{"compound": "wurtzite GaN alloyed with Ca and Zr at 12.5% and 12.5% of the cation sites, respectively", "system": "stress-free, one quasi-random Ga36Ca6Zr6N48 cell", "method": "r²SCAN+rVV10", "mean Born effective charge of nitrogen at right angles to the c axis [e]": -2.77, "mean Z*_33 of N (3 ∥ c) [e]": -2.91}